Computed values

Crystal & Symmetry & Case & Method & Remark & Result \\
\hline
cubic boron monophosphide & - & carbon replacing phosphorus, charge state -1 & r²SCAN & - & C–B distance to the 4 nearest B neighbors 1.72 angstrom; C–B bond-stretching force constant (4 nearest B neighbours) 5.8 eV/Å² \\
Ta2N & P-31m & interstitial Cl, most stable site, Cl taken from HCl with release of H2 & r²SCAN+rVV10 on rescaled r²SCAN geometries & not checked against measurements; the lowest interstitial has a host atom off its site, which may take a high barrier to reach & solution energy without ZPE correction 6.11 eV; solution energy including r2SCAN zero-point energy 6.13 eV \\